[vdW-DF] ordered Ca₂SiSe₃.₅S₀.₅ (space group Pm), -0.8% biaxial strain in the (100) plane: cell volume per atom = 26.8 A^3/atom